| compound | symmetry | case | theory | result |
|---|---|---|---|---|
| Sc2GeO4 | R-3m | - | HSE06 | calculated smallest direct gap 3.291 eV |
| Ba2ZrS2Te2 | I4/mmm | -1.5% [001] uniaxial strain | HSE06 | calculated smallest direct gap 0.577 eV; energy relative to the unstrained cell 1.597 meV/atom; uniaxial stress, positive in tension -1.169 GPa |